Calculated properties

Crystal  Functional  Total energy change from the initial state [eV]
Si: the Si(001) surface with 2 P and 2 H added, structure fa1320  r²SCAN  0.20
4H-SiC + 2 Cl + 1 H (charge +2, config. 772545)  Ours   (PBEsol)  -2.01
TiN: the TiN(001) surface with 1 N, 1 Si and 1 Ti added, structure 2f2491  r²SCAN  -3.93
HfO2: the (−111) surface of monoclinic HfO2 with 1 Cl, 1 O and 3 H added, structure c4ddad  Ours   (PBEsol)  -5.34
ruthenium (0001) face modified by adding 3 N and 3 H and removing 1 Ru (structure no. 028285)  r²SCAN  -1.42
SiO2: α-quartz with 2 O removed, structure 2c0060  r²SCAN  -0.06
MoS2: monolayer MoS2 with 1 Mo, 1 O and 2 H added, structure 456309  Ours   (PBEsol)  0.92
GaN: GaN with 1 O added, and 1 Ga and 1 N removed, in charge state −1, structure 609cf9  r²SCAN  -1.27